Within HSE06, a neutral carbon interstitial (C(i)) in orthorhombic TiTaPt2Al4 in Pmm2 (32 atoms per supercell, pure elements as reference) (remark: doubtful: it includes the strain energy of another functional's geometry) is found to have a formation energy of 0.35 eV.